{"compound": "α-quartz silicon(IV) oxide", "system": "pair made of F in an interstitial position and Si-site Al (F_{i}–Al_{Si}), charge -1, spin 1/2, about C1 symmetry, nucleus: O with 1 Si at 1.70 Å and 1 Al at 1.83 Å, with the most spin", "method": "PBEsol on HSE06 geometries", "isotropic hyperfine parameter a for ¹⁷O [MHz]": -23.5, "uniaxial hyperfine constant b of the oxygen-17 nucleus (A∥ = a + 2b) [MHz]": -100, "electric quadrupole interaction constant eQV_zz/h of O-17 [MHz]": -8.75, "N↑ − N↓ in the atom's Voronoi cell [electrons]": 0.631}
{"compound": "a-InGaZnO4 (cooling rate 3 K/ps)", "system": "O atom (neighbours Ga at 1.97 Å (which has 5 O), Zn at 2.01 Å (4 O), Zn at 2.09 Å (4 O), In at 2.25 Å (5 O); 2.48 Å from the defect) at an O vacancy holding one H (charge +1; as H on metal; the missing O was bonded to 1 In, 1 Ga and 2 Zn; nearest metals Zn at 1.7 Å, Zn at 1.8 Å, Ga at 2.1 Å, In at 3.0 Å and Zn at 3.2 Å)", "method": "r²SCAN ΔSCF", "remark": "not checked against measurements; a learned potential made the glass; includes a lasting rearrangement of the glass; without the cell's charged background, about 0.2 eV higher per unit of positive charge", "O 1s BE shift vs. mean O BE of the defect-free film [eV]": 0.01}